{"compound": "calcite CaCO3", "space_group": "R-3c", "system": "(10-14) surface", "method": "r²SCAN+rVV10", "E_vac − E_VBM [eV]": 6.05}